First-principles data

r2SCAN meta-GGA predicts that CuTa₂Se₄ (space group Pmn2₁) has a ρ of 8.57 g/cm³, an E_hull (compound itself excluded from the hull) of 11 meV atom⁻¹, an E_coh per atom of 5.07 eV/atom and a DOS(EF) of 0.29 per eV per atom.